Computed values

[PBEsol on HSE06 geometries] amorphous SiO2 with an orthorhombic Hf0.5Zr0.5O2(100) overlayer, O vacancy with added 2 H (charge 0; 0.3 Å into the amorphous SiO2 from the interface; nearest its centre are H at 1.4 Å, O at 1.5 Å and O at 1.8 Å) in a stack (remark: atoms' shifts narrowly missed their lab check; one small model of the interface; the alloy is an ordered stand-in; atoms move off their sites): defect-induced initial-state O 1s core-level shift for one atom 1.5 Å from the defect center = -0.23 eV, defect-induced initial-state O 1s core-level shift for one atom 1.8 Å from the defect center = 0.04 eV, defect-induced initial-state Si 2p core-level shift for one atom 1.8 Å from the defect center = -0.39 eV, defect-induced initial-state Hf 4f core-level shift for one atom 2.6 Å from the defect center = -0.07 eV, defect-induced initial-state O 1s core-level shift for one atom 2.7 Å from the defect center = -1.34 eV, defect-induced initial-state O 1s core-level shift for one atom 2.9 Å from the defect center = -0.04 eV
[PBEsol on HSE06 geometries] SiO2 on the polar faces of 4H-SiC (model 4), regular C-C bond with added NH (charge +1; spin moment 1 μB; 0.1 Å into the 4H-SiC from the interface at the Si face (0001) of 4H-SiC; nearest its centre are C at 0.8 Å, N at 0.9 Å and H at 1.3 Å) in a stack (remark: atoms' shifts narrowly missed their lab check; one small model of the interface; a bond of the stack has broken; the named bond stays whole, and another breaks): defect-induced initial-state O 1s core-level shift for one atom 2.8 Å from the defect center = 0.60 eV, defect-induced initial-state C 1s core-level shift for one atom 2.9 Å from the defect center = -0.03 eV, defect-induced initial-state Si 2p core-level shift for one atom 3.2 Å from the defect center = 0.56 eV, defect-induced initial-state O 1s core-level shift for one atom 3.2 Å from the defect center = 0.62 eV, defect-induced initial-state Si 2p core-level shift for one atom 3.3 Å from the defect center = 0.55 eV, defect-induced initial-state O 1s core-level shift for one atom 3.3 Å from the defect center = 0.55 eV